At the r2SCAN level, diffusion of the pair of substitutional Ni and a vacancy on Ru sites along the Σ3 (111)[1-10] symmetric tilt grain boundary in CsCl-type RuAl (remark: not checked against measurements) shows an E_m along [1-10] of 2.35 eV, an E_m along [11-2] of 2.35 eV, a lowest-direction migration energy relative to bulk of 0.19 eV and a migration barrier in the easiest direction minus the bulk's, plus the segregation energy of -0.59 eV.

At the LAK ΔSCF on r²SCAN geometries level, an O atom (bonded to 3 Mo at 2.07 to 2.18 Å; 3.3 Å from the defect's centre; 1.3 Å outside the electrode's outer plane) at Ti on Al's site (2.3 Å into the amorphous Al2O3 from the electrode's outer plane) in a stack of a-Al2O3 between two Mo(110) contacts (6.2 extra O/nm²) (remark: atoms' shifts narrowly missed their lab check; one small model of the interface; the stack has a lower, rebuilt form; includes a wider rearrangement of the stack; atoms move off their sites) shows a ΔBE (O 1s, same atom, with defect minus without) of -0.79 eV.

According to r²SCAN with semicore states, a Zn atom (bonded to 4 O at 1.91 to 2.16 Å) in amorphous GaZnO_x (Ga/Zn = 1/5) (defect-free, quenched sample 3) (remark: such values missed their lab check; a learned potential made the glass) has a nuclear quadrupole coupling constant C_Q of ⁶⁷Zn of 21.3 MHz.

According to HSE06, Pd on Si's site in zinc-blende SiGe (F-43m) (an ordered alloy, charge +1, spin 1/2, about C3v symmetry) (remark: sensitive to the k-mesh) has a N↑ − N↓ summed over all Ge atoms of 0.55 electrons, a N↑ − N↓ summed over all Pd atoms of 0.20 electrons and a N↑ − N↓ summed over all Si atoms of 0.25 electrons.

According to TASK on r²SCAN+rVV10 geometries, a shorted metal-ferroelectric-metal structure of Pca2_1 HfO2(001) with W(110) as top and bottom electrodes (8 cation planes thick, bcc W strained to fit the film, abrupt single-domain model, polarization counted from cubic fluorite, with 1/2 O removed for each outermost cation at its top interface, polarized away from the top interface) (remark: not checked against measurements) has a change in conduction band offset at the top electrode relative to the stoichiometric interface of -0.04 eV.

At the DD-PBE0 level, V_OH defect (one H inside an O vacancy) in a-Al-Sn-Zn-O with Al:Sn:Zn = 1:2:4 (remark: a learned potential made the glass; not checked against measurements; some of its traps are shallow in r2SCAN, and may ionise in a larger cell; at some sites another trap is over 1 eV lower) shows a standard deviation over sites of the Fermi level at which charge states +1 and -1 have equal formation energy of 0.34 eV and a transition energy E(+1/-1), standard deviation over sites, after any downhill jump in each charge state of 0.32 eV.

At the rev-vdW-DF2 level, the reaction ScCp2Cl* → Sc(cyclo[CCHCHCHCH])CpCl* + H* on Al/Sc-terminated Al3Sc(111) precovered with 10.3 Sc per nm² (2.03 nm² cell) (remark: this method missed its lab check on clean surfaces' barriers; the surface itself rearranges) shows an E_TS relative to the gas-phase reactant of -3.18 eV.

According to detailed balance with unit sticking on optB88-vdW//rev-vdW-DF2, AlHF2/NiAl(100) (Al-terminated) (remark: the same calculation in rev-vdW-DF2 missed its lab check on binding energies) has a log10 of the desorption rate constant in s⁻¹ at 200 °C of -9.4, a log10 of the desorption rate constant in s⁻¹ at 300 °C of -4.8 and a log10 of the desorption rate constant in s⁻¹ at 400 °C of -1.6.

According to rev-vdW-DF2, the band of the antisymmetric N-H stretch of weakly hydrogen-bonded NH2 bonded to Si (one mode per cell) at the reacting site after the step N-H* + Hf(NMe2)4 → N-Hf(NMe2)3* + HNMe2 on amorphous Si3N4 surface carrying 4.3 × 10¹⁴ NH2/cm² and 4.3 × 10¹⁴ NH/cm² (1.2 nm² cell) (remark: not checked against measurements; one small patch, and a learned potential made the glass; the product may have lower forms) has an infrared band strength per cell for out-of-plane polarisation of 1.9 km/mol.

At the PBE0-D3(BJ)//ωB97X-D3(BJ) level, the gas-phase protolysis Pt(MeCp)(CH3)2(NH2) + NH3 → Pt(MeCp)(CH3)(NH2)2 + CH4 (remark: the same calculation in ωB97M-V missed its lab check on activation energies) shows a singlet TS enthalpy relative to isolated reactants (T = 298 K) of 163.4 kJ/mol.

According to PBEsol on HSE06 geometries, a defect pair of tantalum on the zirconium site and magnesium on the zirconium site (TaZr–MgZr) in monoclinic ZrO2 (charge -2, spin 1/2, about C1 symmetry, nucleus: Zr with 7 O at 1.98 to 2.37 Å, 3.87 Å from the atom with the most spin) (remark: hardly checked against measurements for such a metal; the isotropic part lacks core polarization) has a b(⁹¹Zr) (axial hf coupling, A∥ = a + 2b) of 1.94 MHz.

According to PBEsol ΔSCF on r²SCAN+rVV10 geometries, a C atom (in C4H12N2Sn; bonded to 3 H and N; one of 4 alike) of the adsorbed product of the step O-H* + O-Sn(NMe2)3* → (O)2Sn(NMe2)2* + HNMe2 (earlier: Sn(NMe2)4 binds at O-H and loses NMe2 as HNMe2) on hydroxylated monoclinic HfO2(-111), with 2.3 terminal OH and 2.3 bridging OH per nm² (coverage 0.76 per nm²) (remark: its lab check passed, but had no case like this; the product may have lower forms) has a binding energy E_b of the carbon 1s level with respect to the vacuum level of the surface without adsorbates (calibrated to one measured line) of 290.50 eV.

At the RPBE on r²SCAN geometries level, yttrium on the tantalum site (YTa) in TaSi2 (P6_222, #180) (rich limits set by the pure elements or spontaneous vacancies, ignoring other compounds) (remark: not checked against measurements) shows a defect formation energy of dissolved Y, Ta-rich chemical potentials, bulk Y reference of 1.38 eV and a defect formation energy of dissolved Y, Si-rich chemical potentials, bulk Y reference of 0.05 eV.

At the TASK on r²SCAN geometries level, ZnO (P63mc) with Ge on 6.25% of the Zn sites (2.6×10²¹ cm⁻³) (periodic array of neutral dopants, at the undoped r2SCAN lattice, site symmetry m, no spin-orbit coupling) (remark: not checked against measurements) shows a doped-to-undoped conduction band velocity ratio at the filling level for one electron per dopant, corrected for supercell band folding of 0.86, a Bloch character of the unfolded conduction band at the filling level for one electron per dopant atom of 66 %, a proportion of conduction-band wavefunction weight on Ge sites at E_F assuming one electron per dopant of 6.1 % and a fraction of the conduction band on the replaced host atom prior to doping, at the filling level for one electron per dopant of 2.7 %.

At the rev-vdW-DF2 level, Co(acac)3 adsorbed on Si-terminated CoSi2(111) precovered with 2.0 acac per nm² (1.49 nm² cell, acac: acetylacetonate) shows a maximum C–C bond distance in the adsorbate of 1.51 Å, a longest cobalt-oxygen bond length in the adsorbate of 1.90 Å and a C-O bond length of the adsorbed species of 1.28 Å.

According to HSE06 on r²SCAN+rVV10 geometries, HfO2, tetragonal, S.G. P42/nmc, cation sites 6.25% Sr and 12.5% Ta (stress-free, one quasi-random Hf26Ta4Sr2O64 cell) (remark: the same calculation in r2SCAN+rVV10 missed its lab check; the tetragonal cell is distorted, and is tetragonal only on average) has a total energy difference with respect to the polar Pca2_1 polymorph of 15.9 meV per formula unit.

At the HSE06 on r²SCAN+rVV10 geometries level, Pbca HfO2 doped with 3.12% Sr on the cation sublattice, with 1.56% charge-compensating plus 3.12% uncompensated vacancies on the O sublattice (stress-free, one quasi-random Hf31SrO61 cell) (remark: not checked against measurements) shows a highest occupied state relative to that of the ferroelectric Pca2_1 phase (anion alignment) of 0.50 eV and a conduction band minimum relative to that of the polar Pca21 phase (aligned at the anions) of -0.41 eV.

At the r2SCAN level, Pt (Fm-3m, #225) (in tension along [100], other stresses relaxed) (remark: a lower, probably false magnetic state was set aside; past the first instability in r2SCAN) shows a volumetric strain at a tensile strain of 22.5% of 9.0 %, a volumetric strain at a tensile strain of 25% of 10.3 %, a volumetric strain at a tensile strain of 27.5% of 11.8 %, a volumetric strain at a tensile strain of 30% of 13.3 %, a volumetric strain at a tensile strain of 32.5% of 14.8 % and a volumetric strain at a tensile strain of 35% of 16.3 %.

According to RPBE+D4, P at the coincidence interface of Cu(111) with two sheets of graphene (one solute atom per 0.66 nm², matched at 12:13 surface cells, rotated by 16.1°, graphene strained by -1.5% and -1.5%) (remark: the same calculation in r2SCAN missed its lab check; an idealized interface, with no sites tried inside the graphene) has a Rice-Wang strengthening energy per solute atom (negative if embrittling) with the solute on the graphene fracture surface of 4.93 eV.

At the LAK on r²SCAN geometries level, R3m-structured InGaZnO4 with 4.9×10²⁰ W atoms per cubic centimeter in place of 4% of its Ga atoms (crystal with Ga and Zn in separate layers, periodic array of neutral dopants, at the undoped r2SCAN lattice, site symmetry 3m, no spin-orbit coupling) (remark: not checked against measurements; another form is close in energy, and other methods may prefer it) shows an energy shift of the top of the valence band on doping, with the cores of the host atoms lined up of -0.017 eV, an unfolded weight at the valence band edge E_v of 96 %, a W character at the top of the valence band of 0.1 %, an exchange splitting of the valence band maximum (minority minus majority spin) of 0.005 eV, a doping-induced conduction band edge shift (aligned at the host cores) of 0.008 eV and a spectral weight retained by the conduction band edge of 99 %.

At the r²SCAN+rVV10 level, a CuInP2S6-type monolayer of CuGaP2S6 (relaxed from a polar start, dipole pointing up) (remark: not checked against measurements; another form is lower than the polar one) shows an energy of the valence band top at the Gamma point measured from the vacuum level above of -5.956 eV and a CBM energy at the Γ point referenced to the top-surface vacuum level of -4.078 eV.

At the HISS level, interstitial H near the interfaces of the Si(110)/SiO2/HfO2 stack (3.4 Å into the Si from interface 1, the upper (110) face of Si against SiO2, bonded to 2 Si at charge +1, bonded to 1 Si at charge -1) (remark: one site in one model; a metastable level in HSE06; its depth differs with its charge; the same calculation in HSE06 missed its lab check) shows an E(0/-1) − E_V, with E_V of Si of 1.18 eV.

According to HSE06, a defect pair of an aluminum vacancy and magnesium on the aluminum site (VAl–MgAl) in w-AlN (net spin 2 μB at charge -2 and 1 μB at charge -3) (remark: the pair isn't bound at some charges; such values missed their lab check) has an E(q = -2, R_eq of q = -3) − E(q = -2, R_eq of q = -2) of 0.68 eV, a Huang–Rhys factor in charge state -2, starting from the geometry of charge state -3 of 11, an effective phonon energy ħΩ in charge state -2, along the -2/-3 configuration coordinate of 55 meV, an E(q = -3, R_eq of q = -2) − E(q = -3, R_eq of q = -3) of 0.79 eV, a Huang–Rhys factor in charge state -3, starting from the geometry of charge state -2 of 12 and an effective phonon energy ħΩ in charge state -3, along the -2/-3 configuration coordinate of 60 meV.

According to optB86b-vdW on r²SCAN geometries, Re on Mo's site in MoSi2 (I4/mmm) (remark: not checked against measurements; may not be converged with the cell's size) has a dissolution energy of Re with elemental bulk Re and Mo as reference states of 0.36 eV.